MoReS$_{2}$Te$_{2}$ (P$\bar{6}$m2), at 6 GPa by rev-vdW-DF2 => density of states N(E) averaged over approximately E$_{F}$ ± 0.2 eV 0.384 states/eV per atom
Pb13Si3 (P3m1) by DFT-r2SCAN (remark: doubtful: it includes the strain energy of another functional's geometry) => heat of formation 0.33 eV/atom